rhombohedral CoIn<sub>2</sub>O<sub>6</sub>Ti (space group R3, #146), biaxially strained by +1.5% in the (0001) plane | DFT-PBEsol | unit cell dimension a 5.365 Å | c lattice constant 13.79 Å | mass per unit volume 6.266 g/cm³ | mean distance to the closest neighbouring atom 1.997 Å | minimum distance from Ti to its nearest neighbors 1.910 Å | longest Ti–neighbour distance in the first coordination sphere 2.092 Å